Calculated properties

| crystal | symmetry | case | method | remark | result | expt. |
|---|---|---|---|---|---|---|
| BeCu2GeO4 | I-4 | - | DFT-LDA | - | D(E) averaged from about 0.2 eV below to about 0.2 eV above E_F 0.562 states/eV per atom | - |
| Co5Ga4Al | P4/mmm | -1.5% uniaxial strain along [110] | DFT-LDA | doubtful: the average over energy may be far from the value at the Fermi level itself, and can even change the other way | D(E) averaged from about 0.2 eV below to about 0.2 eV above E_F 0.622 states/eV per atom | - |
| Ni2AsI | R3m | under an applied pressure of 1.5 GPa | rev-vdW-DF2 | - | D(E) averaged from about 0.2 eV below to about 0.2 eV above E_F 1.054 states/eV per atom; Fermi velocity averaged over the Fermi surface 2.818 10⁵ m/s | - |
| Ti2Ir2Co2ZnGa | P-4m2 | - | r²SCAN+SOC | - | D(E) averaged from about 0.2 eV below to about 0.2 eV above E_F 0.338 states/eV per atom; largest on-site spin moment 1.121 Bohr magnetons; largest magnitude of the atomic orbital moment μ_L 0.016 Bohr magnetons | - |
| W3NP | I4/mcm | - | DFT-LDA | - | D(E) averaged from about 0.2 eV below to about 0.2 eV above E_F 0.438 states/eV per atom | - |
| CuNi2In | I-4m2 | on the lattice of PtNi2In | r²SCAN+rVV10 | - | D(E) averaged from about 0.2 eV below to about 0.2 eV above E_F 0.616 states/eV per atom; Fermi velocity averaged over the Fermi surface 4.748 10⁵ m/s; largest on-site spin moment 0.000 Bohr magnetons | - |
| Sc2PAs | P63/mmc | - | SCAN | - | D(E) averaged from about 0.2 eV below to about 0.2 eV above E_F 0.135 states/eV per atom | - |
| MgCd2Sn2O5 | Cm | in the MgCd2Zn2O5 lattice | r2SCAN meta-GGA | - | D(E) averaged from about 0.2 eV below to about 0.2 eV above E_F 0.099 states/eV per atom | - |
| Mo5Ag2 | C2/m | in the Mo5Cu2 lattice | BEEF-vdW | - | D(E) averaged from about 0.2 eV below to about 0.2 eV above E_F 0.758 states/eV per atom | - |
| Mo2CrPdN | P4/mmm | - | AM05+SOC | - | D(E) averaged from about 0.2 eV below to about 0.2 eV above E_F 0.985 states/eV per atom; largest on-site spin moment 0.508 Bohr magnetons; largest magnitude of the atomic orbital moment μ_L 0.006 Bohr magnetons | - |
| Rb2AgF5 | P4/mmm | -1.5% uniaxial strain along [100], other dimensions held | DFT-LDA | - | D(E) averaged from about 0.2 eV below to about 0.2 eV above E_F 0.539 states/eV per atom; E(ε) − E(0) 0.550 meV/atom; applied uniaxial stress (σ > 0 for tension) -0.924 GPa | - |
| ErNiGa5 | P4/mmm | - | DFT (PBEsol) | - | D(E) averaged from about 0.2 eV below to about 0.2 eV above E_F 1.337 states/eV per atom; near-E_F spin polarization -77.60 %; largest on-site spin moment 2.461 Bohr magnetons | - |
| Ni2GeSi | P4/nmm | - | DFT-LDA | - | D(E) averaged from about 0.2 eV below to about 0.2 eV above E_F 0.292 states/eV per atom | - |
| Ti4Ag3 | I4/mmm | - | DFT (PBEsol) | - | D(E) averaged from about 0.2 eV below to about 0.2 eV above E_F 0.589 states/eV per atom | - |
| AgInSeS | R3m | - | DFT (PBEsol) | - | D(E) averaged from about 0.2 eV below to about 0.2 eV above E_F 0.326 states/eV per atom; Fermi velocity averaged over the Fermi surface 3.930 10⁵ m/s | - |
| Cr2Pd3Pt5 | Pm | magnetic moments reversed on every other (001) plane | HSE06 hybrid DFT | - | D(E) averaged from about 0.2 eV below to about 0.2 eV above E_F 0.684 states/eV per atom; near-E_F spin polarization -0.59 %; largest on-site spin moment 3.607 Bohr magnetons; E − E(FM start) -63.18 meV per Cr atom | - |
| NbWMoSe6 | Cm | at 1 GPa | mBEEF | - | D(E) averaged from about 0.2 eV below to about 0.2 eV above E_F 0.399 states/eV per atom | - |
| OsF6 | R-3 | - | rVV10 | - | D(E) averaged from about 0.2 eV below to about 0.2 eV above E_F 0.920 states/eV per atom; near-E_F spin polarization 100 %; largest on-site spin moment 1.052 Bohr magnetons | - |
| Nb3W2Mo3 | Immm | +1% isotropic strain within the (001) plane | r2SCAN meta-GGA | - | D(E) averaged from about 0.2 eV below to about 0.2 eV above E_F 0.452 states/eV per atom; E(ε) − E(0) 4.085 meV/atom; average in-plane stress (tensile positive) 3.808 GPa | - |
| La5Bi4Sb | Immm | - | MS-PBEl | - | D(E) averaged from about 0.2 eV below to about 0.2 eV above E_F 0.131 states/eV per atom | - |
| Ga5N2AsSb2 | I-4m2 | - | DFT (PBEsol) | - | D(E) averaged from about 0.2 eV below to about 0.2 eV above E_F 0.159 states/eV per atom | - |
| Pt5Ag | P4/mmm | biaxially strained by +1.6% in the (100) plane, cell otherwise fixed | WC | - | D(E) averaged from about 0.2 eV below to about 0.2 eV above E_F 1.509 states/eV per atom | - |
| AuCu | Pm-3m | in the PdCu lattice | r2SCAN meta-GGA | - | D(E) averaged from about 0.2 eV below to about 0.2 eV above E_F 0.269 states/eV per atom; Fermi velocity averaged over the Fermi surface 11.90 10⁵ m/s; Voigt–Reuss–Hill shear modulus 37.71 GPa; Hill Young's modulus E_H 107.7 GPa; elastic modulus C11 254.2 GPa; elastic modulus C12 250.1 GPa | unstrained AuCu (fcc, Fm-3m): Young's modulus 102.97 GPa (polycrystal) |
| AuAg2 | Immm | - | PBEsol+D3+SOC | - | D(E) averaged from about 0.2 eV below to about 0.2 eV above E_F 0.262 states/eV per atom; Fermi velocity averaged over the Fermi surface 11.47 10⁵ m/s | - |
| LaAuSbBi | Pmm2 | uniaxial [001] strain of -3%, laterally clamped | r2SCAN meta-GGA | - | D(E) averaged from about 0.2 eV below to about 0.2 eV above E_F 0.338 states/eV per atom; E(ε) − E(0) 6.274 meV/atom; applied uniaxial stress (σ > 0 for tension) -2.512 GPa | - |
| Fe7Pt | Pmmm | in the Fe7Ni lattice | r2SCAN meta-GGA | - | D(E) averaged from about 0.2 eV below to about 0.2 eV above E_F 0.405 states/eV per atom; near-E_F spin polarization -37.81 %; Voigt–Reuss–Hill shear modulus 91.11 GPa; Hill Young's modulus E_H 243.6 GPa; largest on-site spin moment 3.002 Bohr magnetons; ν_VRH 0.337 | - |
| B4PNSb2 | Pmm2 | - | TM | - | D(E) averaged from about 0.2 eV below to about 0.2 eV above E_F 0.075 states/eV per atom | - |
| TaIr2Co | Ama2 | - | WC | - | D(E) averaged from about 0.2 eV below to about 0.2 eV above E_F 0.575 states/eV per atom | - |
| CaLaSe2 | P4/mmm | +0.75% biaxial strain in the (001) plane | HSE06 hybrid DFT | - | D(E) averaged from about 0.2 eV below to about 0.2 eV above E_F 0.260 states/eV per atom; Fermi velocity averaged over the Fermi surface 8.741 10⁵ m/s; E(ε) − E(0) 1.577 meV/atom; average in-plane stress (tensile positive) 1.210 GPa | - |
| Sc4FeZn3 | P4/mmm | - | DFT-LDA | - | D(E) averaged from about 0.2 eV below to about 0.2 eV above E_F 0.812 states/eV per atom | - |
| Mg2RhAl3 | R-3m | - | HSE06 hybrid DFT | - | D(E) averaged from about 0.2 eV below to about 0.2 eV above E_F 0.272 states/eV per atom; Voigt–Reuss–Hill shear modulus 65.18 GPa; Hill Young's modulus E_H 160.2 GPa; elastic modulus C11 173.0 GPa; elastic modulus C12 48.00 GPa; elastic modulus C13 56.68 GPa | - |
| Pd4CuIn5 | P3m1 | +2% isotropic strain within the (0001) plane | LAK | - | D(E) averaged from about 0.2 eV below to about 0.2 eV above E_F 0.393 states/eV per atom | - |